First-principles data

DD-PBE0 on HSE06 geometries gives a fluorine-for-carbon substitution neighboring a vanadium-for-silicon substitution in 4H-SiC (4H polytype, C(h) and Si(k) sites, q = +1, S = 3/2, ~C1) (remark: this charge is never the stable one; a state with opposed spins is lower; the ground state is unsure) a total spin population on the C atoms of 0.21 electrons, a total spin population on the F atoms of 0.14 electrons, a total spin population on the Si atoms of 0.67 electrons and a total spin population on the V atoms of 1.97 electrons.